Calculated properties

[r2SCAN+DMFT at 600 K, paramagnetic] Zr2Mn3Ge [P63/mmc], double counting: following, kelvin: 600: DMFT bandgap Eg in the PM phase = 0.0 eV, largest DMFT instantaneous local moment m_inst along the spin quantisation axis = 2.55 μB